DFT results

DFT (r2SCAN) run on amorphous In-Zn oxide (In:Zn = 1:3), O atom (bonded to 2 In and 2 Zn; 3.23 Å from the defect) at an O vacancy (charge 0; the missing O was bonded to 1 In and 3 Zn; nearest metals In at 1.7 Å, Zn at 1.8 Å, Zn at 2.1 Å, Zn at 2.5 Å and In at 3.3 Å) (remark: not checked against measurements; a learned potential made the glass; it may ionize in a larger cell; with the core hole its sign may differ) finished: ΔE_B(O 1s, initial state) with respect to the pristine-film O average = 0.03 eV, ΔE_B(O 1s, initial state) with respect to the same site in the defect-free cell = -0.13 eV
DFT (r2SCAN) run on amorphous multicomponent oxide with In, Ga and Zn cations in a mole ratio of 1:4:1, O atom (of a hydroxyl; neighbours Zn at 1.96 Å (which has 4 O), Ga at 2.12 Å (5 O), In at 2.52 Å (6 O); H at 0.961 Å; 0.96 Å from the defect) at interstitial H (charge -1; as a hydroxyl; nearest metals Ga at 2.4 Å, Zn at 2.4 Å, Ga at 2.5 Å, Ga at 2.5 Å and In at 2.8 Å) (remark: not checked against measurements; a learned potential made the glass; metals trap two of the electrons, and in HSE06 such forms are almost never as stable as charge +1; without the cell's charged background, about 0.2 eV higher per unit of positive charge; with the core hole its sign may differ) finished: ΔE_B(O 1s, initial state) with respect to the pristine-film O average = -0.04 eV, ΔE_B(O 1s, initial state) with respect to the same site in the defect-free cell = 0.23 eV
DFT (r2SCAN) run on amorphous Ga-Zn oxide (Ga:Zn = 1:5), O atom (bonded to 4 Zn; 3.61 Å from the defect) at an O vacancy holding one H (charge -1; as H on metal; the missing O was bonded to 2 Ga and 1 Zn; nearest metals Ga at 1.4 Å, Ga at 1.6 Å, Zn at 1.7 Å, Zn at 3.2 Å and Zn at 3.3 Å) (remark: not checked against measurements; a learned potential made the glass; it may ionize in a larger cell; metals trap two of the electrons, and in HSE06 such forms are almost never as stable as charge +1; without the cell's charged background, about 0.2 eV higher per unit of positive charge; with the core hole its sign may differ) finished: ΔE_B(O 1s, initial state) with respect to the pristine-film O average = -0.09 eV, ΔE_B(O 1s, initial state) with respect to the same site in the defect-free cell = -0.05 eV
DFT (r2SCAN) run on amorphous multicomponent oxide with In, Ga and Zn cations in a mole ratio of 1:1:2, O atom (bonded to 3 Zn; 3.38 Å from the defect) at an O vacancy with one H 2.4 Å away (charge -1; as H on metal; the missing O was bonded to 1 In, 1 Ga and 2 Zn; the metals nearest to the vacant site are Zn at 1.5 Å, Zn at 1.6 Å, In at 2.0 Å, Ga at 3.0 Å and Ga at 3.6 Å) (remark: not checked against measurements; a learned potential made the glass; it may ionize in a larger cell; metals trap two of the electrons, and in HSE06 such forms are almost never as stable as charge +1; includes a lasting rearrangement of the glass; without the cell's charged background, about 0.2 eV higher per unit of positive charge; with the core hole its sign may differ) finished: ΔE_B(O 1s, initial state) with respect to the pristine-film O average = -0.63 eV, ΔE_B(O 1s, initial state) with respect to the same site in the defect-free cell = 0.03 eV
DFT (r2SCAN) run on amorphous Ga-Zn oxide (Ga:Zn = 2:1), O atom (bonded to 2 Ga and 1 Zn; 2.82 Å from the defect) at interstitial H (charge -1; as H on metal; nearest metals Ga at 1.6 Å, Zn at 1.8 Å, Ga at 3.0 Å, Ga at 3.1 Å and Ga at 3.2 Å) (remark: not checked against measurements; a learned potential made the glass; usually not the lowest form at this charge; includes a lasting rearrangement of the glass; without the cell's charged background, about 0.2 eV higher per unit of positive charge; with the core hole its sign may differ) finished: ΔE_B(O 1s, initial state) with respect to the pristine-film O average = 0.22 eV, ΔE_B(O 1s, initial state) with respect to the same site in the defect-free cell = 0.24 eV
DFT (r2SCAN) run on amorphous multicomponent oxide with In, Ga and Zn cations in a mole ratio of 1:2:1, O atom (bonded to 2 In and 1 Ga; 2.58 Å from the defect) at interstitial H (charge -1; as H on metal; nearest metals Ga at 1.6 Å, Ga at 1.8 Å, Ga at 2.8 Å, In at 3.0 Å and Ga at 3.2 Å) (remark: not checked against measurements; a learned potential made the glass; usually not the lowest form at this charge; without the cell's charged background, about 0.2 eV higher per unit of positive charge; with the core hole its sign may differ) finished: ΔE_B(O 1s, initial state) with respect to the pristine-film O average = -0.61 eV, ΔE_B(O 1s, initial state) with respect to the same site in the defect-free cell = -0.39 eV
DFT (r2SCAN) run on amorphous In-Ga oxide (In:Ga = 1:2), O atom (bonded to 2 In and 1 Ga; 3.50 Å from the defect) at an O vacancy (charge 0; the missing O was bonded to 1 In and 2 Ga; nearest metals Ga at 1.2 Å, In at 2.2 Å, Ga at 2.6 Å, Ga at 2.8 Å and Ga at 3.5 Å) (remark: not checked against measurements; a learned potential made the glass; with the core hole its sign may differ) finished: ΔE_B(O 1s, initial state) with respect to the pristine-film O average = -0.77 eV, ΔE_B(O 1s, initial state) with respect to the same site in the defect-free cell = 0.03 eV
DFT (r2SCAN) run on amorphous multicomponent oxide with In, Ga and Zn cations in a mole ratio of 4:2:3, O atom (bonded to 3 In and 1 Zn; 3.06 Å from the defect) at an O vacancy holding two H (charge 0; as two H on metals; the missing O was bonded to 1 In, 1 Ga and 2 Zn; nearest metals Ga at 1.6 Å, Zn at 1.9 Å, In at 2.5 Å, Zn at 2.7 Å and Zn at 3.4 Å) (remark: not checked against measurements; a learned potential made the glass; with the core hole its sign may differ) finished: ΔE_B(O 1s, initial state) with respect to the pristine-film O average = 0.07 eV, ΔE_B(O 1s, initial state) with respect to the same site in the defect-free cell = -0.23 eV
DFT (r2SCAN) run on amorphous In-Ga-Zn oxide (In:Ga:Zn = 1:3:2), O atom (bonded to 2 Ga and 1 Zn; 2.68 Å from the defect) at an O vacancy holding two H (charge +2; as one H on metal and a hydroxyl; the missing O was bonded to 2 Ga and 2 Zn; nearest metals Zn at 1.5 Å, Ga at 1.9 Å, Zn at 2.2 Å, Ga at 2.3 Å and Ga at 3.3 Å) (remark: not checked against measurements; a learned potential made the glass; without the cell's charged background, about 0.2 eV higher per unit of positive charge; with the core hole its sign may differ) finished: ΔE_B(O 1s, initial state) with respect to the pristine-film O average = -0.09 eV, ΔE_B(O 1s, initial state) with respect to the same site in the defect-free cell = -0.21 eV
DFT (r2SCAN) run on amorphous form of In2O3, O atom (bonded to 4 In; 3.42 Å from the defect) at an O vacancy holding one H (charge -1; as H on metal; the missing O was bonded to 3 In; nearest metals In at 1.7 Å, In at 1.9 Å, In at 2.2 Å, In at 3.3 Å and In at 3.7 Å) (remark: not checked against measurements; a learned potential made the glass; the structure isn't a minimum in HSE06; it may ionize in a larger cell; metals trap two of the electrons, and in HSE06 such forms are almost never as stable as charge +1; without the cell's charged background, about 0.2 eV higher per unit of positive charge; with the core hole its sign may differ) finished: ΔE_B(O 1s, initial state) with respect to the pristine-film O average = 0.47 eV, ΔE_B(O 1s, initial state) with respect to the same site in the defect-free cell = -0.10 eV
DFT (r2SCAN) run on amorphous In-Zn oxide (In:Zn = 1:2), O atom (bonded to 1 In and 3 Zn; 4.00 Å from the defect) at interstitial H (charge +1; as a hydroxyl; nearest metals Zn at 2.4 Å, Zn at 2.5 Å, Zn at 2.6 Å, Zn at 2.7 Å and In at 2.7 Å) (remark: not checked against measurements; a learned potential made the glass; without the cell's charged background, about 0.2 eV higher per unit of positive charge; with the core hole its sign may differ) finished: ΔE_B(O 1s, initial state) with respect to the pristine-film O average = -0.02 eV, ΔE_B(O 1s, initial state) with respect to the same site in the defect-free cell = -0.09 eV
DFT (r2SCAN) run on amorphous multicomponent oxide with In, Ga and Zn cations in a mole ratio of 5:1:6, O atom (bonded to 3 In and 1 Zn; 3.76 Å from the defect) at an O vacancy holding one H (charge -1; as H on metal; the missing O was bonded to 1 In and 2 Zn; nearest metals Zn at 1.9 Å, Zn at 2.0 Å, In at 2.4 Å, In at 2.7 Å and Zn at 2.8 Å) (remark: not checked against measurements; a learned potential made the glass; metals trap two of the electrons, and in HSE06 such forms are almost never as stable as charge +1; without the cell's charged background, about 0.2 eV higher per unit of positive charge; with the core hole its sign may differ) finished: ΔE_B(O 1s, initial state) with respect to the pristine-film O average = 0.37 eV, ΔE_B(O 1s, initial state) with respect to the same site in the defect-free cell = 0.41 eV
DFT (r2SCAN) run on amorphous multicomponent oxide with In, Ga and Zn cations in a mole ratio of 5:1:3, O atom (bonded to 2 In and 2 Zn; 3.34 Å from the defect) at an O vacancy holding two H (charge 0; as two H on metals; the missing O was bonded to 2 In and 2 Zn; nearest metals In at 2.1 Å, Zn at 2.3 Å, In at 2.4 Å, Zn at 2.6 Å and Zn at 3.7 Å) (remark: not checked against measurements; a learned potential made the glass; with the core hole its sign may differ) finished: ΔE_B(O 1s, initial state) with respect to the pristine-film O average = 0.48 eV, ΔE_B(O 1s, initial state) with respect to the same site in the defect-free cell = 0.06 eV
DFT (r2SCAN) run on amorphous In-Ga-Zn oxide (In:Ga:Zn = 10:1:1), O atom (bonded to 3 In and 1 Ga; 2.55 Å from the defect) at an O vacancy with one H 3.3 Å away (charge -1; as H on metal; the missing O was bonded to 2 Ga and 1 Zn; the metals nearest to the vacant site are Ga at 1.6 Å, In at 2.0 Å, Ga at 2.2 Å, Zn at 3.3 Å and In at 3.7 Å) (remark: not checked against measurements; a learned potential made the glass; it may ionize in a larger cell; metals trap two of the electrons, and in HSE06 such forms are almost never as stable as charge +1; includes a lasting rearrangement of the glass; without the cell's charged background, about 0.2 eV higher per unit of positive charge; with the core hole its sign may differ) finished: ΔE_B(O 1s, initial state) with respect to the pristine-film O average = 0.01 eV, ΔE_B(O 1s, initial state) with respect to the same site in the defect-free cell = -0.20 eV
DFT (r2SCAN) run on amorphous oxide of Ga and Zn in the atomic ratio 1:2, O atom (of a hydroxyl; neighbours Ga at 1.83 Å (which has 4 O), Zn at 1.98 Å (4 O); H at 1.002 Å; 1.0 Å from the defect) at an O vacancy holding two H (charge +2; as one H on metal and a hydroxyl; the missing O was bonded to 2 Ga and 1 Zn; nearest metals Ga at 1.9 Å, Ga at 1.9 Å, Ga at 2.9 Å, Zn at 3.0 Å and Zn at 3.3 Å) (remark: not checked against measurements; a learned potential made the glass; without the cell's charged background, about 0.2 eV higher per unit of positive charge; with the core hole its sign may differ) finished: ΔE_B(O 1s, initial state) with respect to the pristine-film O average = 0.49 eV, ΔE_B(O 1s, initial state) with respect to the same site in the defect-free cell = 0.41 eV
DFT (r2SCAN) run on amorphous Ga-Zn oxide (Ga:Zn = 5:1), O atom (bonded to 3 Ga; 2.80 Å from the defect) at an O vacancy (charge 0; the missing O was bonded to 3 Ga and 1 Zn; nearest metals Ga at 1.6 Å, Ga at 1.8 Å, Ga at 2.1 Å, Zn at 2.7 Å and Ga at 3.5 Å) (remark: not checked against measurements; a learned potential made the glass; with the core hole its sign may differ) finished: ΔE_B(O 1s, initial state) with respect to the pristine-film O average = 0.01 eV, ΔE_B(O 1s, initial state) with respect to the same site in the defect-free cell = 0.14 eV